{"compound": "pristine monoclinic ZrO2(-111)", "system": "surface Zr atom (bonded to 6 O, and to O of the adsorbate; 1.4 Å below the adsorbate-free surface's top heavy atom) beside reacted SiMe3(OMe) (split into C3H9Si (on O) and CH3O (on Zr)), adsorbed at a surface density of 0.75 × 10¹⁴ per cm²", "method": "HSE06 ΔSCF on r²SCAN+rVV10 geometries", "remark": "its lab check passed, but had no case like this; its calibration, in a metal, may not carry over; other products may be lower; less sure for a transition metal in a compound", "core-level Zr 3d5/2 binding energy (from the vacuum level of the adsorbate-free surface, calibrated to one measured line) [eV]": 186.78}